- amorphous HfO<sub>2</sub> with 6.7 OH/nm², reaction [C5H13O2Si]* + MoCl5 → Cl* + [C5H13O2Si]MoCl4* at a full inhibitor layer of trimethoxy(propyl)silane (bound by Si(nPr)(OMe)3 + H* → SiC5H13O2* + CH4O; 2.5 per nm²), 1.19 nm² of surface per supercell: r2SCAN+rVV10 (remark: an unconfirmed saddle; one patch of a glass that a learned potential made) Bader charge on the reacting Hf atom in the transition state 2.73 e, Bader charge on the reacting O atom in the transition state -1.34 e, Bader charge on the reacting Mo atom in the transition state 2.02 e, Bader charge on the reacting Cl atom in the transition state -0.71 e
- bare W<sub>2</sub>N(001) with the tetragonal β-Mo<sub>2</sub>N structure, reaction Hf(NMe2)4 → Hf(NMe2)3* + NMe2* (Hf(NMe2)4 = tetrakis(dimethylamido)hafnium), 1.46 nm² of surface per supercell: r2SCAN+rVV10 (remark: the saddle may be that of another motion; the slab has a lower form) Bader charge on the reacting Hf atom in the transition state 1.98 e, Bader charge on the reacting N atom in the transition state -1.20 e